First-principles data

* hexagonal ZrScInC [No. 187], ε_biax = -1% in the (101̄0) plane: r²SCAN volume 18.2 Å³ per atom
* InGa2Bi3 [P3m1]: GGA-PBE volume 35.7 Å³ per atom
* rhombohedral Li₂Fe₃NbO₈ [No. 166]: GGA-PBE (remark: not the ground state) formation energy -1.74 eV per atom
* C14 HfFe₂ [No. 194], under uniaxial strain of +2.25% in the [0001] direction, other dimensions fixed: GGA-PBE spin polarisation near the Fermi level -6.99 %, largest spin moment on one atom 1.879 μB, uniaxial stress, positive in tension 5.949 GPa
* Sb2STe2 [R3m], +0.5% biaxial strain in the (0001) plane: LDA theoretical smallest direct gap 0.251 eV
* SbInSeTe₂, freestanding sheet: RPBE (remark: doubtful) ionization energy 4.65 eV
* tetragonal HfZrNbGeO₈ [No. 82]: MACE-MPA-0 (machine-learned potential) lowest optical phonon at the zone centre (negative if imaginary) 121.7 cm⁻¹
* monoclinic WMo₂ReS₈ [No. 8], -4.5% [010] uniaxial strain: r2SCAN+D3(BJ) lattice constant a 25.51 Å, lattice constant b 3.021 Å, lattice constant c 5.557 Å, density 6.501 g/cm³, mean distance to the nearest neighbour 2.379 Å, shortest distance from Re to its first shell of neighbours 2.375 Å